DFT results

- tetragonal CoRh2Ge (I4/mmm): MVS net moment 0.66 μB/atom
- tetragonal ZrFe2Cu6S8 (P-4m2): MACE-MPA-0 (machine-learned potential) (remark: not the ground state) elastic constant C44 29.88 GPa, Poisson's ratio (Hill average) 0.345, longitudinal speed of sound in a polycrystal 4.599 km/s, transverse speed of sound in a polycrystal 2.236 km/s, elastic Debye temperature 284.1 K
- rhombohedral Bi3Be4Na (R-3m): PBEsol energy of formation 0.34 eV/atom
- cubic InCd3 (Pm-3m): SevenNet-l3i5 (machine-learned potential) lowest optical phonon at the zone centre (negative if imaginary) 21.95 cm⁻¹
- rhombohedral ZnPb3STe3 (R3m): r2SCAN energy of formation -0.38 eV/atom
- Nb2Pd (P4/nmm): r2SCAN volume 17.0 Å³/atom
- hexagonal PdZrSi (P-62m): HSE06 density of states within about 0.2 eV of the Fermi level 0.284 states/eV per atom
- Sn5S6 (C2/m): PBEsol lattice constant a 6.861 Å, lattice constant b 11.81 Å, lattice constant c 6.864 Å, density 4.954 g/cm³, mean distance to the nearest neighbour 2.725 Å, β of the conventional cell 108.7 °
- tetragonal SbGaO2Se (P4mm), (001) in-plane biaxial strain of +1.5%: r2SCAN median energy of the optical transitions 4.697 eV
- MnFePtNi (P4mm), at 12 GPa: rSCAN (remark: not the ground state; doubtful: the cell's symmetry or starting geometry may have kept it from a lower structure) density of states within about 0.2 eV of the Fermi level 0.593 states/eV per atom, mean Fermi velocity 3.956 10⁵ m/s, spin polarisation near the Fermi level -51.73 %, largest spin moment on one atom 3.504 μB
- trigonal Bi2Hg (P-3m1): PBEsol density of states within about 0.2 eV of the Fermi level 0.360 states/eV per atom, mean Fermi velocity 7.516 10⁵ m/s
- trigonal CdGeAl2O5 (P3m1): rev-vdW-DF2 mean electron mass 0.39 m_e